the reaction Mo(N(CH3)2)4(g) + 8/3 NH3(g) → Mo(s) + 10/3 N2(g) + 8 CH4(g) was studied in ωB97M(2) with measured sublimation enthalpies (remark: the same calculation in ωB97M-V missed its lab check), where its reaction enthalpy at 298 K equals -6.09 eV. Within CCSD(T) with measured sublimation enthalpies, the reaction Ru(CH2CHCH2)2(cod)(g) + 14 O2(g) → Ru(s) + 14 CO2(g) + 11 H2(g) (cod: 1,5-cyclooctadiene) is found to have a reaction enthalpy at 298 K of -59.45 eV.